{"compound": "Ga4Te2SeS", "space_group": "P3m1", "system": "neutral S_Se center, 32-atom cell, μi = μi(pure element)", "method": "r²SCAN+D3(BJ)", "remark": "doubtful: it includes the strain energy of another functional's geometry", "defect formation energy [eV]": -0.14}
{"compound": "MnBi2Se4", "space_group": "P-1", "system": "neutral V_Se center (site 3 of 4), 28-atom cell, μi = μi(pure element)", "method": "SevenNet-0 (machine-learned potential)", "remark": "not the ground state", "defect formation energy [eV]": 1.52}
{"compound": "WN", "space_group": "P63/mmc", "system": "neutral V_N center, W-rich limit, 32-atom supercell", "method": "r2SCAN", "defect formation energy [eV]": 0.75}
{"compound": "La2BiO2", "space_group": "I4/mmm", "system": "neutral V_La center, 25-atom cell, μi = μi(pure element)", "method": "SCAN", "remark": "doubtful: it includes the strain energy of another functional's geometry", "defect formation energy [eV]": 7.91}